Calculated properties

fluorinated α-Al2O3(0001), with 15.3 bridging F per nm², then modified (O replaced by 2 F: 2.9 per nm²), recoil ejection of AlF from the surface, kick along the outward normal to the group AlF as a whole, which has 5 Al-F bonds to the surface and whose Al lies 1.35 Å below the highest atom, 1.37 nm² cell at 0 K, one trajectory after a recoil of 6.767 eV by r²SCAN molecular dynamics (remark: may be off, as the trajectory didn't conserve energy well) → emission angle θ with respect to the surface normal as the AlF3 comes clear 34 deg, in-plane translational energy of AlF3 on leaving the surface 0.19 eV, internal kinetic energy E_kin,int of AlF3 on clearing the surface 0.89 eV, slab kinetic energy at the moment of AlF3 escape 1.31 eV, maximum slab-atom displacement d_max as the AlF3 clears the surface 2.44 Å